single interstitial Co atom in a-ZrO2, charge +1, mean over cells by DD-PBE0 on r²SCAN geometries (remark: not checked against measurements; a learned potential made the glass) → migration barrier over 10 Å from the lowest-energy site 2.08 eV
an extra La atom in borosilicate glass with four B to 15 Si, charge +1, mean over cells by HSE06 on r²SCAN geometries (remark: not checked against measurements; the glass is a bond-switching model; a lower path may be missing; an electronic state is unsure) → migration barrier over 10 Å from the lowest-energy site 2.52 eV
interstitial Sb in 42% H a-SiC:H, charge 0, mean over cells by r²SCAN+rVV10 on r²SCAN geometries (remark: not checked against measurements; the glass is a bond-switching model; a lower path may be missing) → migration barrier over 10 Å from the lowest-energy site 3.03 eV
single Ni interstitial in low-density amorphous SiO2, charge 0, mean over cells by PBEsol on r²SCAN geometries (remark: not checked against measurements; the glass is a bond-switching model) → migration barrier over 10 Å from the lowest-energy site 1.24 eV